DFT results

* initially pristine MgO (100), with 5.7 O per nm² replaced by S, surface area of 1.41 nm² per cell: rev-vdW-DF2//r²SCAN+rVV10 (remark: a rebuilt layer, which a real surface needn't reach) surface-modification-induced change in vacuum level relative to the electrostatic potential at the slab center 1.93 eV
* (2×1)-reconstructed Ge(100) with OH/H-capped dimers (one of each per dimer, every OH on the same side of the row) after OH→Cl exchange of 0.8 per nm², surface area of 1.28 nm² per cell: r²SCAN+rVV10 (remark: this method missed its lab check on level shifts) surface-modification-induced change in vacuum level relative to the electrostatic potential at the slab center 0.29 eV